DFT results

[r²SCAN] monoclinic hafnia (P21/c), Ca_Hf-Nb_Hf: (-/2-) CTL above the VBM = 3.64 eV, (2-/3-) CTL above the VBM = 4.27 eV